Relaxed structures from a DFT study of Al on Si's site next to Ga on Si's site in Si (Fd-3m)

They can include metastable forms and reference structures, such as a clean host or a free molecule. Learned potentials proposed many of the starting structures, and made any amorphous part.

A periodic cell (AlGaSi214, charge -2), relaxed in HSE06:
216
Lattice="16.3327 0 0 0 0 16.3327 0 -16.3327 0" pbc="T T T"
Si 6.13 -15.661 0.685
Si 11.571 -15.651 0.681
Si 0.666 -15.641 0.682
Si 3.394 -12.925 0.685
Si 8.846 -12.931 0.68
Si 14.292 -12.933 0.679
Si 0.68 -10.209 0.679
Si 6.124 -10.208 0.68
Si 11.571 -10.208 0.68
Si 3.404 -7.484 0.681
Si 8.847 -7.484 0.68
Si 14.297 -7.48 0.675
Si 0.703 -4.782 0.698
Si 6.122 -4.763 0.679
Si 11.574 -4.758 0.675
Si 3.414 -2.056 0.682
Si 8.846 -2.042 0.679
Si 14.273 -2.019 0.698
Si 4.763 -14.292 2.038
Si 10.208 -14.291 2.041
Si 2.044 -11.563 2.048
Si 7.485 -11.57 2.041
Si 12.932 -11.57 2.039
Si 4.764 -8.847 2.041
Si 10.209 -8.846 2.041
Si 15.652 -8.846 2.04
Si 7.485 -6.123 2.039
Si 12.933 -6.122 2.038
Si 10.209 -3.403 2.04
Si 15.655 -3.4 2.029
Si 2.04 -0.682 2.027
Si 7.492 -0.679 2.048
Si 15.661 -14.282 2.05
Si 2.035 -6.144 2.061
Si 4.773 -3.394 2.05
Si 12.911 -0.687 2.061
Si 3.398 -15.657 3.396
Si 8.85 -15.651 3.406
Si 14.291 -15.651 3.401
Si 0.679 -12.921 3.411
Si 6.123 -12.932 3.401
Si 11.57 -12.931 3.401
Si 3.404 -10.205 3.406
Si 8.847 -10.208 3.402
Si 14.291 -10.208 3.401
Si 0.682 -7.498 3.415
Si 6.124 -7.485 3.401
Si 11.572 -7.483 3.4
Si 3.404 -4.764 3.401
Si 8.847 -4.764 3.401
Si 14.297 -4.758 3.397
Si 0.682 -2.041 3.396
Si 6.134 -2.043 3.411
Si 11.556 -2.04 3.415
Si 2.042 -14.292 4.763
Si 7.484 -14.291 4.764
Si 12.931 -14.291 4.763
Si 4.764 -11.571 4.764
Si 10.208 -11.57 4.763
Si 15.652 -11.564 4.768
Si 2.042 -8.851 4.768
Si 7.485 -8.847 4.763
Si 12.931 -8.846 4.762
Si 4.764 -6.124 4.763
Si 10.209 -6.124 4.762
Si 15.652 -6.123 4.763
Si 2.041 -3.401 4.762
Si 7.49 -3.403 4.767
Si 12.931 -3.403 4.763
Si 4.763 -0.68 4.763
Si 10.204 -0.68 4.768
Si 15.654 -0.681 4.762
Si 0.681 -15.653 6.127
Si 6.123 -15.652 6.126
Si 11.566 -15.651 6.122
Si 3.403 -12.932 6.126
Si 8.846 -12.931 6.126
Si 14.292 -12.931 6.125
Si 0.681 -10.204 6.121
Si 6.124 -10.209 6.126
Si 11.57 -10.208 6.125
Si 3.404 -7.489 6.122
Si 8.847 -7.485 6.125
Si 14.291 -7.484 6.124
Si 0.68 -4.762 6.125
Si 6.124 -4.763 6.125
Si 11.571 -4.764 6.124
Si 3.401 -2.041 6.127
Si 8.851 -2.042 6.121
Si 14.292 -2.042 6.125
Si 4.758 -14.297 7.492
Si 10.208 -14.291 7.488
Si 15.652 -14.29 7.487
Si 2.041 -11.557 7.474
Si 7.483 -11.572 7.488
Si 12.931 -11.57 7.487
Si 15.652 -8.851 7.481
Si 4.764 -8.847 7.488
Si 10.208 -8.847 7.486
Si 2.044 -6.131 7.479
Si 7.485 -6.124 7.487
Si 12.932 -6.123 7.487
Si 4.765 -3.403 7.487
Si 10.204 -3.403 7.481
Si 15.657 -3.398 7.492
Si 2.041 -0.681 7.493
Si 7.498 -0.681 7.474
Si 12.924 -0.679 7.479
Si 8.846 -15.652 8.848
Si 14.287 -15.661 8.842
Si 0.687 -12.912 8.828
Si 11.571 -12.932 8.849
Si 3.403 -10.209 8.848
Si 8.846 -10.209 8.847
Si 14.292 -10.208 8.847
Si 0.679 -7.495 8.838
Si 6.123 -7.484 8.849
Si 11.57 -7.485 8.847
Si 3.394 -4.768 8.842
Si 8.846 -4.763 8.848
Si 14.292 -4.763 8.85
Si 6.143 -2.035 8.828
Si 11.56 -2.043 8.838
Si 3.4 -15.655 8.861
Si 6.121 -12.934 8.85
Si 0.682 -2.04 8.862
Si 2.017 -14.276 10.192
Si 7.479 -14.297 10.214
Si 12.934 -14.292 10.209
Si 4.758 -11.576 10.214
Si 10.208 -11.571 10.208
Si 15.652 -11.571 10.207
Si 2.042 -8.847 10.209
Si 7.484 -8.847 10.208
Si 12.931 -8.847 10.208
Si 4.763 -6.121 10.209
Si 10.208 -6.124 10.208
Si 15.661 -6.134 10.199
Si 2.057 -3.407 10.212
Si 7.484 -3.403 10.207
Si 12.921 -3.394 10.199
Si 4.779 -0.706 10.192
Si 10.208 -0.68 10.209
Si 15.648 -0.665 10.212
Si 0.678 -15.628 11.545
Si 3.427 -2.045 11.545
Si 6.11 -15.655 11.572
Si 11.575 -15.657 11.573
Si 3.4 -12.945 11.572
Si 8.846 -12.932 11.568
Si 14.287 -12.925 11.577
Si 0.681 -10.21 11.57
Si 6.123 -10.209 11.568
Si 11.566 -10.205 11.568
Si 3.398 -7.48 11.573
Si 8.85 -7.489 11.568
Si 14.291 -7.484 11.568
Si 0.666 -4.765 11.558
Si 6.13 -4.768 11.577
Si 11.571 -4.764 11.568
Si 14.289 -2.056 11.558
Si 8.845 -2.041 11.57
Si 10.208 -14.292 12.929
Si 15.648 -14.295 12.915
Si 2.041 -11.576 12.931
Si 7.498 -11.557 12.931
Si 12.924 -11.563 12.928
Si 10.204 -8.851 12.929
Si 4.763 -8.847 12.929
Si 15.654 -8.845 12.93
Si 2.04 -6.11 12.932
Si 7.492 -6.131 12.928
Si 12.911 -6.144 12.936
Si 4.76 -3.407 12.915
Si 10.21 -3.401 12.93
Si 15.614 -3.441 12.907
Ga 2.068 -0.655 12.904
Si 7.478 -0.681 12.931
Si 12.945 -0.682 12.932
Si 4.779 -14.276 12.955
Si 8.845 -15.653 14.29
Si 3.427 -15.628 14.294
Si 14.289 -15.641 14.305
Si 0.682 -12.945 14.289
Si 6.143 -12.912 14.284
Si 11.56 -12.921 14.292
Si 3.401 -10.21 14.29
Si 8.851 -10.204 14.291
Si 14.292 -10.209 14.291
Si 0.682 -7.479 14.29
Si 6.134 -7.495 14.292
Si 11.556 -7.498 14.29
Si 3.414 -4.765 14.305
Si 8.846 -4.762 14.291
Si 14.273 -4.782 14.268
Al 0.673 -2.049 14.298
Si 6.11 -2.04 14.289
Si 11.576 -2.041 14.29
Si 12.921 -14.282 15.643
Si 15.657 -11.575 15.647
Si 4.773 -6.134 15.643
Si 15.655 -6.112 15.65
Si 7.48 -3.398 15.647
Si 12.943 -3.4 15.65
Si 2.057 -14.295 15.656
Si 7.484 -14.29 15.653
Si 4.765 -11.571 15.653
Si 10.204 -11.564 15.653
Si 7.49 -8.851 15.653
Si 2.041 -8.845 15.651
Si 12.931 -8.846 15.652
Si 10.209 -6.123 15.652
Si 2.064 -3.441 15.69
Si 4.76 -0.665 15.656
Si 10.21 -0.681 15.651
Si 15.614 -0.658 15.69

A periodic cell (AlGaSi214), relaxed in HSE06:
216
Lattice="16.3327 0 0 0 0 16.3327 0 -16.3327 0" pbc="T T T"
Si 0.682 -15.651 0.68
Si 11.575 -15.654 0.671
Si 6.136 -15.648 0.685
Si 3.407 -12.924 0.682
Si 8.851 -12.93 0.677
Si 14.293 -12.935 0.671
Si 0.682 -10.206 0.682
Si 6.126 -10.206 0.682
Si 11.568 -10.212 0.677
Si 3.402 -7.482 0.689
Si 8.845 -7.487 0.683
Si 14.287 -7.497 0.685
Si 0.68 -4.766 0.684
Si 6.121 -4.763 0.689
Si 11.563 -4.768 0.683
Si 3.405 -2.041 0.684
Si 8.845 -2.043 0.682
Si 14.29 -2.043 0.68
Si 4.77 -14.287 2.039
Si 10.212 -14.292 2.033
Si 15.653 -14.289 2.038
Si 2.046 -11.559 2.038
Si 7.488 -11.568 2.039
Si 12.931 -11.573 2.033
Si 4.764 -8.843 2.045
Si 10.207 -8.849 2.039
Si 15.651 -8.847 2.041
Si 7.482 -6.125 2.045
Si 12.926 -6.131 2.039
Si 10.198 -3.407 2.038
Si 15.65 -3.404 2.042
Si 2.043 -0.679 2.041
Si 7.486 -0.68 2.041
Si 12.928 -0.681 2.038
Si 2.04 -6.119 2.05
Si 4.758 -3.401 2.05
Si 3.405 -15.645 3.396
Si 8.843 -15.648 3.391
Si 14.289 -15.65 3.398
Si 0.68 -12.915 3.387
Si 6.125 -12.924 3.402
Si 11.568 -12.929 3.395
Si 3.402 -10.199 3.406
Si 8.845 -10.206 3.402
Si 14.287 -10.204 3.391
Si 0.678 -7.486 3.402
Si 6.12 -7.48 3.408
Si 11.563 -7.486 3.402
Si 3.393 -4.754 3.417
Si 8.839 -4.763 3.406
Si 14.285 -4.766 3.396
Si 0.677 -2.038 3.401
Si 6.125 -2.039 3.402
Si 11.554 -2.041 3.387
Si 2.046 -14.267 4.739
Si 15.653 -11.552 4.746
Si 12.907 -3.407 4.74
Si 10.191 -0.681 4.746
Si 7.489 -14.287 4.758
Si 12.927 -14.288 4.757
Si 4.765 -11.561 4.763
Si 10.208 -11.569 4.758
Si 2.04 -8.838 4.769
Si 7.482 -8.843 4.763
Si 12.926 -8.849 4.758
Si 4.757 -6.117 4.771
Si 10.201 -6.125 4.763
Si 15.642 -6.129 4.759
Si 2.027 -3.388 4.781
Si 7.477 -3.401 4.769
Si 4.769 -0.67 4.759
Si 15.649 -0.677 4.759
Si 0.678 -15.614 6.087
Si 6.131 -15.645 6.122
Si 11.542 -15.648 6.098
Si 3.406 -12.923 6.122
Si 8.845 -12.924 6.121
Si 14.287 -12.902 6.097
Si 0.68 -10.204 6.123
Si 6.121 -10.199 6.125
Si 11.563 -10.206 6.121
Si 3.393 -7.471 6.134
Si 8.839 -7.482 6.126
Si 14.285 -7.492 6.122
Si 0.657 -4.76 6.128
Si 6.11 -4.754 6.134
Si 11.563 -4.767 6.122
Si 3.4 -2.017 6.127
Si 8.843 -2.041 6.123
Si 14.253 -2.039 6.087
Si 15.654 -14.249 7.443
Si 12.888 -0.682 7.443
Si 4.788 -14.267 7.481
Si 10.202 -14.288 7.48
Si 2.044 -11.564 7.483
Si 7.489 -11.559 7.482
Si 12.927 -11.563 7.48
Si 10.198 -8.85 7.482
Si 4.759 -8.838 7.487
Si 15.651 -8.847 7.485
Si 2.027 -6.107 7.5
Si 7.477 -6.119 7.487
Si 12.906 -6.149 7.482
Si 4.747 -3.388 7.5
Si 10.203 -3.405 7.484
Si 15.541 -3.426 7.462
Si 7.486 -0.679 7.485
Si 2.066 -0.569 7.461
Ga 0.89 -2.25 8.637
Si 14.259 -15.62 8.722
Si 8.848 -15.651 8.845
Si 3.44 -15.614 8.849
Si 0.684 -12.926 8.843
Si 6.14 -12.915 8.847
Si 11.564 -12.925 8.839
Si 3.405 -10.204 8.847
Si 8.845 -10.206 8.846
Si 14.29 -10.209 8.845
Si 6.125 -7.486 8.849
Si 11.554 -7.501 8.847
Si 8.843 -4.766 8.847
Si 14.253 -4.801 8.85
Si 11.565 -2.045 8.844
Si 0.677 -7.488 8.851
Si 3.399 -4.76 8.871
Si 6.127 -2.038 8.85
Si 7.49 -14.289 10.207
Si 12.935 -14.296 10.181
Si 2.085 -14.249 10.206
Si 4.781 -11.552 10.207
Si 10.207 -11.568 10.205
Si 15.656 -11.568 10.204
Si 12.928 -8.851 10.207
Si 2.043 -8.847 10.209
Si 7.486 -8.847 10.209
Si 4.768 -6.129 10.218
Si 10.191 -6.142 10.207
Si 15.649 -6.13 10.211
Si 7.486 -3.404 10.21
Si 12.888 -3.446 10.207
Si 4.768 -0.677 10.211
Si 10.207 -0.684 10.204
Si 2.065 -3.426 10.319
Al 15.483 -0.513 10.377
Si 11.589 -15.667 11.554
Si 0.806 -15.62 11.601
Si 6.13 -15.65 11.571
Si 3.43 -12.902 11.573
Si 8.856 -12.935 11.567
Si 14.306 -12.95 11.554
Si 0.682 -10.209 11.57
Si 6.136 -10.203 11.573
Si 11.574 -10.217 11.567
Si 3.405 -7.492 11.575
Si 8.843 -7.497 11.573
Si 14.288 -7.491 11.572
Si 0.678 -4.801 11.607
Si 6.131 -4.766 11.575
Si 11.541 -4.791 11.573
Si 14.259 -2.167 11.601
Si 3.44 -2.039 11.607
Si 8.847 -2.043 11.57
Si 4.77 -14.288 12.933
Si 10.224 -14.302 12.919
Si 15.679 -14.296 12.925
Si 2.048 -11.563 12.933
Si 7.495 -11.573 12.929
Si 12.941 -11.585 12.919
Si 10.212 -8.856 12.929
Si 15.653 -8.851 12.932
Si 4.77 -8.849 12.934
Si 7.488 -6.131 12.934
Si 12.927 -6.132 12.933
Si 10.202 -3.409 12.933
Si 7.49 -0.681 12.932
Si 12.934 -0.707 12.926
Si 2.045 -6.149 12.954
Si 4.787 -3.407 12.953
Si 15.653 -3.446 12.972
Si 2.084 -0.682 12.972
Si 8.856 -15.654 14.286
Si 14.306 -15.667 14.271
Si 3.43 -15.648 14.318
Si 0.688 -12.925 14.296
Si 6.132 -12.929 14.292
Si 11.577 -12.938 14.283
Si 3.407 -10.206 14.297
Si 8.851 -10.212 14.292
Si 14.293 -10.217 14.286
Si 0.68 -7.501 14.306
Si 6.125 -7.486 14.297
Si 11.568 -7.494 14.292
Si 3.405 -4.767 14.297
Si 8.844 -4.768 14.297
Si 14.287 -4.791 14.319
Si 0.684 -2.045 14.295
Si 6.14 -2.041 14.306
Si 11.564 -2.05 14.296
Si 7.495 -14.292 15.648
Si 12.941 -14.302 15.636
Si 10.214 -11.575 15.646
Si 12.931 -8.856 15.648
Si 2.048 -14.288 15.658
Si 4.769 -11.569 15.652
Si 15.655 -11.568 15.653
Si 2.046 -8.85 15.662
Si 7.488 -8.849 15.653
Si 4.764 -6.125 15.659
Si 10.208 -6.13 15.652
Si 15.653 -6.142 15.669
Si 2.044 -3.405 15.657
Si 7.489 -3.407 15.662
Si 12.927 -3.409 15.658
Si 4.781 -0.681 15.669
Si 10.207 -0.683 15.653
Si 15.656 -0.684 15.653

A periodic cell (AlGaSi214, charge -2), relaxed in HSE06:
216
Lattice="16.3327 0 0 0 0 16.3327 0 -16.3327 0" pbc="T T T"
Si 0.681 -15.654 0.678
Si 6.13 -15.652 0.684
Si 11.571 -15.652 0.679
Si 3.403 -12.931 0.679
Si 8.848 -12.931 0.679
Si 14.291 -12.931 0.679
Si 0.682 -10.204 0.684
Si 6.124 -10.208 0.68
Si 11.57 -10.209 0.679
Si 3.403 -7.484 0.68
Si 8.847 -7.485 0.68
Si 14.291 -7.49 0.684
Si 0.681 -4.763 0.679
Si 6.123 -4.764 0.68
Si 11.57 -4.764 0.679
Si 3.402 -2.042 0.679
Si 8.843 -2.042 0.684
Si 14.293 -2.041 0.678
Si 4.763 -14.292 2.041
Si 10.21 -14.291 2.041
Si 15.653 -14.292 2.042
Si 2.043 -11.566 2.038
Si 7.486 -11.57 2.041
Si 12.93 -11.571 2.041
Si 15.653 -8.851 2.037
Si 4.764 -8.846 2.042
Si 10.209 -8.847 2.041
Si 2.043 -6.123 2.042
Si 7.485 -6.124 2.042
Si 12.931 -6.124 2.041
Si 4.763 -3.403 2.042
Si 10.205 -3.404 2.038
Si 15.653 -3.401 2.043
Si 2.041 -0.681 2.043
Si 7.49 -0.681 2.037
Si 12.932 -0.68 2.042
Si 3.404 -15.652 3.404
Si 8.843 -15.652 3.397
Si 14.296 -15.657 3.408
Si 0.683 -12.924 3.395
Si 6.124 -12.931 3.403
Si 11.571 -12.932 3.403
Si 3.403 -10.208 3.404
Si 8.847 -10.208 3.403
Si 14.291 -10.204 3.397
Si 0.68 -7.498 3.39
Si 6.123 -7.483 3.404
Si 11.57 -7.485 3.403
Si 3.397 -4.758 3.408
Si 8.847 -4.764 3.404
Si 14.291 -4.765 3.404
Si 0.68 -2.041 3.409
Si 6.137 -2.041 3.39
Si 11.563 -2.044 3.395
Si 15.659 -6.143 4.744
Si 4.783 -0.687 4.744
Si 2.034 -14.287 4.758
Si 7.486 -14.292 4.764
Si 12.932 -14.292 4.766
Si 4.762 -11.571 4.765
Si 10.21 -11.57 4.763
Si 15.652 -11.56 4.754
Si 2.043 -8.846 4.765
Si 7.485 -8.846 4.763
Si 12.931 -8.846 4.764
Si 4.761 -6.121 4.766
Si 10.21 -6.123 4.765
Si 2.039 -3.4 4.777
Si 7.485 -3.403 4.764
Si 12.926 -3.394 4.758
Si 10.2 -0.679 4.754
Si 15.654 -0.682 4.778
Si 6.123 -15.652 6.123
Si 11.56 -15.661 6.115
Si 0.696 -15.648 6.128
Si 3.402 -12.934 6.125
Si 8.848 -12.931 6.124
Si 14.301 -12.921 6.115
Si 0.681 -10.208 6.125
Si 6.123 -10.208 6.124
Si 11.57 -10.208 6.124
Si 3.397 -7.479 6.13
Si 8.847 -7.484 6.124
Si 14.291 -7.484 6.123
Si 0.656 -4.779 6.108
Si 6.119 -4.758 6.13
Si 11.573 -4.762 6.125
Si 14.288 -2.057 6.128
Si 3.419 -2.017 6.108
Si 8.848 -2.042 6.125
Si 4.769 -14.287 7.493
Si 10.21 -14.291 7.484
Si 15.638 -14.289 7.474
Si 2.038 -11.575 7.49
Si 7.489 -11.566 7.484
Si 12.93 -11.571 7.484
Si 4.763 -8.846 7.484
Si 10.205 -8.85 7.484
Si 15.653 -8.845 7.486
Si 2.039 -6.11 7.488
Si 7.485 -6.123 7.484
Si 12.926 -6.13 7.493
Si 4.75 -3.4 7.488
Si 10.214 -3.398 7.49
Si 15.65 -3.427 7.461
Si 2.066 -0.678 7.461
Si 7.484 -0.681 7.486
Si 12.929 -0.666 7.474
Si 8.849 -15.654 8.846
Si 3.399 -15.648 8.831
Si 14.253 -15.614 8.824
Si 0.679 -12.945 8.848
Si 6.132 -12.924 8.844
Si 3.402 -10.208 8.846
Si 8.843 -10.204 8.845
Si 14.293 -10.21 8.846
Si 0.68 -7.478 8.847
Si 6.137 -7.498 8.847
Si 11.563 -7.492 8.844
Si 8.848 -4.763 8.846
Si 14.288 -4.76 8.831
Ga 0.707 -2.068 8.82
Si 6.118 -2.041 8.847
Si 11.584 -2.04 8.848
Si 11.55 -12.911 8.852
Si 3.419 -4.779 8.871
Si 2.053 -14.289 10.221
Si 7.485 -14.292 10.207
Si 12.912 -14.273 10.185
Si 4.773 -11.56 10.208
Si 10.196 -11.557 10.206
Si 15.654 -11.576 10.206
Si 7.49 -8.851 10.207
Si 2.041 -8.845 10.206
Si 12.932 -8.846 10.207
Si 4.783 -6.143 10.2
Si 10.2 -6.134 10.208
Si 15.654 -6.11 10.205
Si 2.066 -3.427 10.21
Si 7.484 -3.401 10.206
Si 12.929 -3.414 10.221
Si 4.749 -0.682 10.205
Si 10.215 -0.682 10.206
Al 15.645 -0.673 10.214
Si 6.119 -15.657 11.563
Si 11.582 -15.655 11.566
Si 0.703 -15.614 11.606
Si 3.412 -12.921 11.559
Si 8.848 -12.931 11.568
Si 14.294 -12.942 11.566
Si 0.681 -10.21 11.567
Si 6.13 -10.204 11.569
Si 11.571 -10.209 11.568
Si 3.404 -7.484 11.569
Si 8.843 -7.49 11.569
Si 14.296 -7.48 11.563
Si 0.696 -4.76 11.572
Si 6.123 -4.765 11.569
Si 11.56 -4.773 11.559
Si 3.399 -2.057 11.572
Si 14.253 -2.064 11.606
Si 8.849 -2.041 11.567
Si 4.761 -14.292 12.928
Si 10.214 -14.297 12.924
Si 15.675 -14.273 12.947
Si 2.043 -11.571 12.93
Si 7.486 -11.571 12.929
Si 12.936 -11.574 12.924
Si 4.763 -8.846 12.929
Si 10.21 -8.847 12.929
Si 15.652 -8.846 12.928
Si 2.034 -6.13 12.934
Si 7.486 -6.124 12.929
Si 12.932 -6.122 12.928
Si 4.769 -3.394 12.934
Si 10.21 -3.404 12.93
Si 15.638 -3.413 12.931
Si 2.053 -0.666 12.931
Si 7.485 -0.68 12.928
Si 12.912 -0.703 12.947
Si 3.412 -15.661 14.299
Si 8.848 -15.652 14.289
Si 14.294 -15.654 14.278
Si 0.675 -12.911 14.309
Si 6.124 -12.932 14.288
Si 11.573 -12.933 14.287
Si 3.403 -10.208 14.289
Si 8.848 -10.209 14.29
Si 14.291 -10.209 14.289
Si 0.683 -7.492 14.297
Si 6.124 -7.485 14.29
Si 11.571 -7.485 14.288
Si 3.402 -4.762 14.287
Si 8.848 -4.764 14.289
Si 14.301 -4.773 14.299
Si 0.679 -2.04 14.276
Si 6.132 -2.044 14.297
Si 11.55 -2.035 14.309
Si 2.043 -14.291 15.65
Si 7.486 -14.291 15.65
Si 12.936 -14.297 15.646
Si 10.211 -11.571 15.649
Si 12.93 -8.847 15.65
Si 4.762 -6.123 15.65
Si 2.038 -3.398 15.645
Si 12.93 -3.404 15.65
Si 15.654 -0.682 15.645
Si 4.764 -11.57 15.65
Si 15.654 -11.557 15.664
Si 2.043 -8.85 15.655
Si 7.486 -8.847 15.651
Si 10.21 -6.124 15.65
Si 15.652 -6.134 15.66
Si 7.489 -3.404 15.655
Si 4.773 -0.679 15.66
Si 10.196 -0.682 15.664
